DFT results

Formula & Symmetry & Method & Remark & Largest atomic moment [μB] & Magnetisation [T] & Lead of parallel spins over the best other order [meV per magnetic atom] \\
\hline
orthorhombic MoCeO3 & Pnma, no. 62 & r2SCAN+U & the magnetic order is undecided & 1.67 & 0.18 & -63 \\